Calculated properties

1. h-BN, B<sub>N</sub>–B<sub>N</sub> complex, at the measured lattice, charge -1, spin 1/2, about Cs symmetry, nucleus: B with 3 N at 1.45 to 1.47 Å, 3.1 Å from the atom with the most spin, mean of 2 alike: r2SCAN on HSE06 geometries (remark: in a test radical the isotropic part was over 25% off the all-electron value) isotropic ¹¹B hyperfine coupling a 1.20 MHz, axial ¹¹B hyperfine coupling b (A∥ = a + 2b) 0.83 MHz